First-principles data

Compound; Symmetry; System; Theory; Remark; Defect formation energy [eV]
orthorhombic HfO8TiZr2; C222, no. 21; neutral Hf(Zr), 36-atom cell, chemical potentials of the pure elements; r²SCAN; doubtful; -0.21
zincblende CSi; -; neutral H(i), 54-atom supercell, Si-rich conditions; r²SCAN; doubtful: it includes the strain energy of another functional's geometry; 2.90
monoclinic Al3N8Sc5; C2/m, no. 12; neutral Va(Sc) (site 2 of 3), 32-atom cell, chemical potentials of the pure elements; r²SCAN; -; 9.17
trigonal MoSSe3Ta; P3m1, no. 156; neutral Se(S), 24-atom cell, chemical potentials of the pure elements; PBE+D3(BJ); -; 0.58
trigonal Al2InO6Sc; P-3m1, no. 164; neutral Va(O) (site 1 of 3), 30-atom cell, chemical potentials of the pure elements; GGA-PBE; doubtful: it includes the strain energy of another functional's geometry; 6.42
SiGe; Cm; neutral Si-on-Ge antisite (site 3 of 5), 30-atom cell, Si-rich; GGA-PBE; doubtful: it includes the strain energy of another functional's geometry; 0.01
CuPt-ordered AlAs2Ga; -; neutral Va(As) (next to 1 Al and 3 Ga), 64-atom cell, chemical potentials of the pure elements; MACE-MPA-0 (machine-learned potential); -; 3.00
monoclinic LaO8Ta2Y; P2, no. 3; neutral Ta(i), 24-atom cell, chemical potentials of the pure elements; GGA-PBEsol; -; 4.37